Calculated properties

bixbyite In2O3, yttrium-for-indium substitution, on the 24d site with 6 O neighbours at a mean 2.19 Å / DD-RSH-CAM / shortest Y–O bond length, q = 0: 2.20 Å / Y displacement from the ideal lattice site, charge state 0: 0.02 Å